r2SCAN run on NaNdP2S6 in P-1 finished: electron DOS mass mde = 1.4 m0, Nc at 300 K = 3.9e+19 per cm³, energy of the next conduction band above the lowest one = 0.31 eV, mh = 2.3 m0, hole DOS mass mdh = 4.7 m0, 300 K effective density of valence-band states NV = 2.5e+20 per cm³
r2SCAN run on tetragonal ADA (AsH₆NO₄) finished: electron DOS mass mde = 0.51 m0, Nc at 300 K = 9.3e+18 per cm³, energy of the next conduction band above the lowest one = 2.53 eV, mh = 21 m0, hole DOS mass mdh = 26 m0, 300 K effective density of valence-band states NV = 3.3e+21 per cm³
r2SCAN run on Ba₂S₆ScTa in R3̄m finished: electron DOS mass mde = 0.30 m0, Nc at 300 K = 4e+18 per cm³, energy of the next conduction band above the lowest one = 0.57 eV, mh = 0.77 m0, hole DOS mass mdh = 0.79 m0, 300 K effective density of valence-band states NV = 1.7e+19 per cm³
r²SCAN+rVV10 run on C16H13F6N5O in P1 finished: electron DOS mass mde = 3.0 m0, Nc at 300 K = 1.3e+20 per cm³, energy of the next conduction band above the lowest one = 0.16 eV, mh = 3.2 m0, hole DOS mass mdh = 3.5 m0, 300 K effective density of valence-band states NV = 1.7e+20 per cm³